Computed values

crystal  case  method  remark  Bader atomic charge Q of the attacked silicon centre [e]  leaving O Bader charge [e]
Si32P4O74 model of phosphosilicate glass with one phosphorus atom per eight silicon atoms  reaction Si-O + CH3OH → Si-OCH3 + H-O of one molecule with one Si-O bond, at one 1.63 Å bond picked for a low transition state, with the attacked Si bonded to 4 O, and the leaving O to 1 P and 1 Si at an angle of 155° to the bond, before the molecule comes  r²SCAN+rVV10  the glass is a bond-switching model  3.27  -1.60